ordered MoSSe₀.₅Te₀.₅, ultrathin sheet, +1.6% in-plane biaxial strain; MGGAC (remark: doubtful); ionization energy 6.13 eV
MoSSe, ultrathin sheet; GGA-PBEsol (remark: doubtful); ionization energy 6.02 eV